formula & symmetry & case & theory & ionization potential [eV] \\
\hline
hafnium diselenide & R-3m & 2D sheet, 4 layers thick & r2SCAN+D3(BJ) & 5.9 \\